Calculations on Si (Fd-3m) with Ti on 1.56% of the Si sites (7.7×10²⁰ cm⁻³) (periodic array of neutral dopants, at the undoped r2SCAN lattice, no spin-orbit coupling) with HSE06 on r2SCAN geometries (remark: not checked against measurements) yield a first moment of the second-lowest Ti d-derived conduction-band level, measured from the VBM of 2.25 eV, a lower band edge of the next-to-lowest Ti d level inside the conduction band, above EV of 2.20 eV, an upper edge of the second-lowest titanium d level in the conduction band above the valence-band maximum of 2.29 eV, a fractional occupation of the second-lowest Ti d level in the CB of 0.0 % and an on-site Ti contribution to the second-lowest Ti d state in the conduction band of 40 %.